{"formula": "BiZrSbO6", "sg": "P-31c", "xc": "DFT-r2SCAN", "conduction-band effective mass [m_e]": 0.52}